Simulation summary

Formula & Case & Theory & Remark & net Bader charge of the reacting Ga at the TS [e] & net Bader charge of the reacting N at the TS [e] & net Bader charge of the reacting Ti at the TS [e] & net Bader charge of the reacting Cl at the TS [e] \\
\hline
bare GaN(10-10) & reaction TiCl4 → TiCl3* + Cl* (dissociative adsorption), computational cell spanning 0.99 nm^2 & r2SCAN+rVV10 & other bonds change too; the saddle covers only a later part of the step; charges from the smooth valence density & 1.62 & -1.54 & 2.05 & -0.61 \\